{"formula": "AlPdCaSi2", "sg": "I-4m2", "case": "neutral v(Pd), 45-atom cell", "xc": "r²SCAN", "mean outward relaxation of the nearest neighbours around the defect [Å]": -0.039, "max. displacement of host atoms [Å]": 0.044}